[r2SCAN+rVV10] bare Al(111), reaction RuO4 → RuO3* + O* (dissociative adsorption), 1.10 nm² cell (remark: this method missed its lab check on barriers; a higher saddle may lie on the way; a lower path may exist; other bonds change too; the saddle covers only a later part of the step; the saddle covers only part of the step): reverse activation barrier Ea(rev) = 1.59 eV
[rev-vdW-DF2//r2SCAN+rVV10] otherwise H-covered Si(110), reaction SnH3* + H* → SnH2* + H2(g) (elimination from an adsorbed fragment; the group's H leaves with the other site's H) at two bonded surface atoms (Si-SnH3 and Si-H), 1.25 nm² cell (remark: not checked against measurements; the path's product lies well above the lowest): reverse activation barrier Ea,r with respect to the adsorbed products = 0.08 eV